Calculated properties

PBE predicts that tetragonal oxovanadium(IV) sulfate in P4/n has a net spin moment of 0.14 μ_B/atom.
PBE+D3 gives triclinic Br3 Cl1 O3 S2 in P-1 a net spin moment of 0.00 μ_B/atom.
PBE predicts that U6Ni in I4/mcm has a net spin moment of 0.00 μ_B/atom.
r2SCAN predicts that tetragonal K1 Mn1 P1 in P4/nmm has a net spin moment of 0.00 μ_B/atom.
PBE gives tetragonal manganese(II) metaphosphate in I4122 a net spin moment of 0.00 μ_B/atom.
PBE predicts that trigonal Al3 Li1 Ni2 in P-3m1 has a net spin moment of 0.00 μ_B/atom.
r2SCAN gives AgTiF6 in P21/c a net spin moment of 0.00 μ_B/atom.
HSE06 gives La3Cu3Bi4 in I-43d a net spin moment of 0.00 μ_B/atom.
r²SCAN+U gives monoclinic Br6 I5 Rb7 V2 in C2/m a net spin moment of 0.00 μ_B/atom.
r2SCAN gives hexagonal Au1 Si1 Th1 in P-6m2 a net spin moment of 0.00 μ_B/atom.
r2SCAN gives orthorhombic N4 O1 Sn2 Zn3 in Cmc21 a net spin moment of 0.00 μ_B/atom.
HSE06 gives orthorhombic Li1 Lu3 O5 in Cmcm a net spin moment of 0.00 μ_B/atom.
r2SCAN gives monoclinic La1 O4 Sr1 Ti1 in C2/m a net spin moment of 0.00 μ_B/atom.
r2SCAN gives CrVMoO6 in C2/m (remark: the magnetic order is undecided) a net spin moment of 0.11 μ_B/atom.
r2SCAN predicts that tetragonal B1 Gd1 Rh2 Si1 in I4mm has a net spin moment of 0.00 μ_B/atom.
r2SCAN predicts that tetragonal Mn2 Th1 Zn2 in I4/mmm has a net spin moment of 0.00 μ_B/atom.